Simulation summary

r2SCAN+SOC run on trigonal TiNb3C2P2 in P3m1, #156 finished: density of states within about 0.2 eV of the Fermi energy = 0.262 states/eV per atom
rev-vdW-DF2 run on ScHf3Nb2 in P-62m, on the lattice of ScHf3Zr2 finished: density of states within about 0.2 eV of the Fermi energy = 1.306 states/eV per atom
HSE06 run on hexagonal intermetallic WRu3 in P63/mmc, #194, on the lattice of TaRu3 finished: density of states within about 0.2 eV of the Fermi energy = 0.924 states/eV per atom
LDA (VWN) run on ZrNiP in P63/mmc finished: density of states within about 0.2 eV of the Fermi energy = 0.581 states/eV per atom